{"compound": "HCl adsorption complex on an amorphous SiO2 surface carrying Si-CH3 groups (4.1 groups/nm²)", "system": "molecular adsorption, coverage 0.69 nm⁻²", "method": "HSE06-D3//r²SCAN+rVV10", "remark": "not checked against measurements; one small patch, and a learned potential made the glass", "E_ad (negative values indicate attraction to the surface) [eV]": -0.40}
{"compound": "1,2,4-triazole adsorbed on hydroxylated α-Al2O3(0001), with 15.3 bridging OH per nm²", "system": "molecular adsorption, coverage 0.73 nm⁻²", "method": "r²SCAN+rVV10", "remark": "not checked against measurements", "E_ad (negative values indicate attraction to the surface) [eV]": -0.85}
{"compound": "HCOOH adsorbed on Si(100)-(2×1), with one H on each dimer atom", "system": "coverage 0.85 per nm², intact", "method": "r²SCAN+rVV10", "remark": "not checked against measurements; at best metastable, as a reacted form is lower in r2SCAN+rVV10", "E_ad (negative values indicate attraction to the surface) [eV]": -0.31}
{"compound": "RuO4_ads on ruthenium (10-11)", "method": "optB88-vdW//rev-vdW-DF2", "remark": "the same calculation in rev-vdW-DF2 missed its lab check; some starts fell apart, so it may be short-lived", "adsorption energy, with more negative values meaning stronger binding [eV]": -6.20, "formation energy relative to Ru(s), H2O(g) and H2(g) [eV]": -0.11}
{"compound": "HNMe2 adsorbed on chlorinated monoclinic HfO2(-111), with 2.3 terminal Cl and 6.9 bridging Cl per nm²", "system": "molecular adsorption, coverage 0.76 nm⁻²", "method": "ωB97M-V//r²SCAN+rVV10", "remark": "not checked against measurements", "E_ad (negative values indicate attraction to the surface) [eV]": -0.60}
{"compound": "MoOCl2 adsorbed on the Mo(110) surface precovered with 6.2 × 10^14 O atoms/cm²", "system": "supercell area of 1.12 nm²", "method": "RPBE//rev-vdW-DF2", "remark": "the same calculation in rev-vdW-DF2 missed its lab check on clean surfaces; the layer rearranges into a higher form than its reference, and a lower one may exist; an adsorbed state may be short-lived", "adsorption energy, with more negative values meaning stronger binding [eV]": -1.97, "ΔΔE_ads vs. clean surface (positive = weaker binding) [eV]": 1.35}
{"compound": "Zr(NEtMe)4 adsorbed on bare Ge(100), with buckled dimers (p(2×2))", "system": "molecular adsorption, coverage 0.39 nm⁻²", "method": "RPBE-D3//r²SCAN+rVV10", "remark": "the same calculation in r2SCAN+rVV10 missed its lab check", "E_ad (negative values indicate attraction to the surface) [eV]": -1.80}